When W_i in amorphous TaN (inserted into the largest voids, then relaxed, average over sites) is calculated with RPBE on r2SCAN geometries (remark: not checked against measurements; a learned potential made the glass; the glass settled further at some sites), the incorporation energy with respect to bulk W is 1.35 eV.

When Sc-doped polar orthorhombic ZrO2 (Pca2₁) with Sc on 6.25% of cation sites and charge-compensating vacancies on 1.56% of O sites (ε_biax = +1%, (111) film, one Zr30Sc2O63 SQS, monodomain, axes: 1 long, 3 along P (P = 0 in fluorite)) is calculated with r2SCAN (remark: not checked against measurements), the elastic stiffness coefficient c44 (Voigt notation) is 76 GPa, the elastic stiffness coefficient c55 (Voigt notation) is 66 GPa and the elastic stiffness coefficient c66 (Voigt notation) is 102 GPa.

We ran RPBE on rescaled r2SCAN geometries on a freestanding 0.86-nm-diameter nanowire oriented along the [111] direction of Mo (space group Im-3m) (periodic cell containing 10 atoms) (remark: functionals differ widely on its moments) and found that its highest atom-resolved magnetic moment is 0.00 μB.

We ran transition-state theory on rev-vdW-DF2//r2SCAN+rVV10 on tetrakis(dimethylamido)titanium adsorbed on a full inhibitor layer of acetylacetone (enol) (bound by Hacac → C5H7O2* + ½ H2; 2.5 per nm²), less one molecule per cell, on clean (0001) facet of Ru (surface cell area 1.57 nm², p = 10 Pa) (remark: not checked against measurements; with estimated vibrations) and found that its log10 of the fractional coverage of physisorbed or chemisorbed intact molecules in equilibrium with the gas at 250 °C, not counting reactions is -8.4.

When the reaction CH3CCH* → CH3CC* + H* on Ni-terminated δ-Ni2Si(100) (axes b < a < c) is calculated with rev-vdW-DF2 (remark: not checked against measurements), the reaction energy with each species adsorbed separately is 0.43 eV.

We ran ωB97X-D3(BJ) on the gas-phase reaction HfCpCl3 + Si(OCH3)(OSiH3)3 → Hf(CH3O)CpCl2 + SiCl(OSiH3)3 (second reactant: a molecular model of a methoxy group; surface modeled: silica) and found that its length of the newly formed Hf–O bond in the first product is 1.90 Å, its MBO of the newly formed Hf–O bond in product 1 is 1.13, its Hf Hirshfeld charge (first product) is 0.61 e, its length of the new silicon–chlorine bond in the second reaction product is 2.06 Å, its second-product Mayer bond order for the newly created Si–Cl bond is 1.12 and its Hirshfeld partial charge on Si at the reaction center of the second product is 0.57 e.

We ran a mean-field microkinetic model on r2SCAN+rVV10//rev-vdW-DF2 (worse than guessing on published processes) on thermal ALD of NiSi2 on Si-terminated NiSi2(111) from Ni(dmap)2, then SiHCl3, then H2 (doses: 10 Pa for 2 s then 100 Pa for 10 s then 100 Pa for 10 s, with 5 s purges, dmap: 1-dimethylamino-2-propoxide) (remark: this model missed its lab check; growth from the precursor alone may be false; the model has no sink for the precursor's carbon, so any that stays limits growth; some by-products' volatility is assumed; saturation is unsure, as dense layers rebuild the surface; no growth of NiSi2, with solid SiO2 favoured; that may be false, as this functional puts deposition too far uphill; not yet steady) and found that its net growth per cycle (GPC) of Ni at 200 °C is 0.00 atoms/nm², its net growth per cycle (GPC) of Si at 200 °C is 0.00 atoms/nm², its net growth per cycle (GPC) of Ni at 300 °C is 0.0090 atoms/nm² and its net growth per cycle (GPC) of Si at 300 °C is 0.034 atoms/nm².

When conversion of surface-bound cyclo[C(O)CH2CHCHCHCHCHCH] to cyclo[C(O)CHCHCHCHCHCHCH] by O adatoms, with OH* as co-product, on Cu(111) is calculated with r2SCAN+rVV10//rev-vdW-DF2 (remark: not checked against measurements), the reaction energy with each species adsorbed separately is -0.51 eV.

We ran binary-encounter-Bethe (BEB) theory on Hartree-Fock orbitals with an ωB97M-V threshold on gaseous SiMe(OEt) (name: ethoxo(methyl)silicon) (remark: not checked against measurements) and found that its ionization rate constant K_iz for Maxwellian electrons at T_e = 2 eV is 5.4e-16 m³/s, its ionization rate constant K_iz for Maxwellian electrons at T_e = 3 eV is 3.4e-15 m³/s, its ionization rate constant K_iz for Maxwellian electrons at T_e = 5 eV is 1.9e-14 m³/s and its ionization rate constant K_iz for Maxwellian electrons at T_e = 10 eV is 9.3e-14 m³/s.

We ran rev-vdW-DF2 on single Ni atom on freestanding pristine monolayer NbS2 in the 1H phase (transition-state structure for through-plane migration across the sheet) and found that its structural deformation energy of the sheet is 3.49 eV.

We ran r2SCAN + T-matrix and Boltzmann transport on a Ba substitutional on Si in beta-SiC (1 × 10^20 defects per cm^3, each with charge +2 and 4 unpaired electrons, no phonon scattering by free carriers) (remark: this method missed its lab check on dopants that give free carriers; the defect's scattering is probably a little low; leaves out scattering by the defect's spin or reorientation) and found that its average phonon-defect scattering rate at 2 THz is 5.3 ns⁻¹, its average phonon-defect scattering rate at 3 THz is 920 ns⁻¹, its average phonon-defect scattering rate at 4 THz is 91 ns⁻¹, its average phonon-defect scattering rate at 6 THz is 50 ns⁻¹, its average phonon-defect scattering rate at 8 THz is 120 ns⁻¹ and its average phonon-defect scattering rate at 12 THz is 110 ns⁻¹.

When (cyclopentadienyl)indium adsorbed on clean (100) surface of TiN (1.16 nm² surface unit cell) is calculated with transition-state theory on rev-vdW-DF2//r2SCAN+rVV10 (remark: not checked against measurements; its electronic state is in doubt), the Arrhenius activation energy for molecular desorption (250 °C) is 0.56 eV, the log10 of the molecular desorption rate constant in s⁻¹ at 150 °C is 9.4, the log10 of the molecular desorption rate constant in s⁻¹ at 250 °C is 10.7, the log10 of the molecular desorption rate constant in s⁻¹ at 350 °C is 11.5 and the log10 of the molecular desorption rate constant in s⁻¹ at 450 °C is 12.1.